compound  symmetry  system  functional  V/N [Å^3/atom]
cubic SrGeF6 (strontium hexafluorogermanate)  Fm-3m  biaxially strained by -2.4% in the (111) plane  DFT (PBEsol)  18